Computed values

Formula	Symmetry	Case	Method	Remark	Electron affinity (EA) [eV]
strontium peroxide	Immm	(100) facet, 14.7 Å thick	HSE06	-	0.81
LiAuS2	C2/m	(100) facet, 10.1 Å thick	r2SCAN	-	5.41
Ag2RuBr6	R-3	sheet, 1 layer	HISS	-	5.87
Pb2RuBiO6	P21/c	(001) facet, 16.6 Å thick	HSE06	not the ground state	3.76
Ba3IrC3N3	P63/m	(0001) facet, 5.7 Å thick	r2SCAN	-	1.43
tetragonal zircon BiVO4	I41/amd	(100) surface, 3.7 Å film	rev-vdW-DF2	-	4.26
Pb2CdS3	Immm	(001) facet, 18.2 Å thick	PBEsol	-	3.82
ThOPo	P4/nmm	ultrathin sheet, 1-layer-thick film	optPBE-vdW	-	4.47
Ba2Ir3O8	C2/m	(110) facet, 11.1 Å thick	HSE06	-	3.34
MgAl2Se4	R-3m	ultrathin sheet, 2-layer stack	HSE03+SOC	-	3.33
LuInI6	C2	sheet, 2 layers	r2SCAN+D3(BJ)	-	4.59
anti-B-sesquioxide-type Mg3N2	C2/m	(100) surface, 15.3 Å film	r2SCAN+rVV10	-	3.30